Compound & Space group & Case & Method & Energy relative to the unstrained cell [meV/atom] & Shear stress [GPa] \\
\hline
H$_{4}$SnN$_{2}$F$_{2}$ & #12 & +1.5% shear strain between [001] and [010] & rev-vdW-DF2 & 0.033 & 0.067 \\